Task: estimate the r²SCAN result for a neutral Te vacancy (site 7 of 7) in Mg2CdHg4Te7 (Cm) (42-atom cell, from the pure elements).
Answer: energy of formation 3.56 eV

Task: estimate the HSE12 result for the (100) surface of CdZn4SSe4 (I-4m2) (8.0 Å film).
Answer: electron affinity 3.49 eV

Task: estimate the HSE result for Ca2Zr3O8 (C2/m).
Answer: computed band gap 5.41 eV

Task: estimate the HSE result for Hf₃Au₅(110) (#123) (film thickness 7.4 Å).
Answer: computed band gap 0.00 eV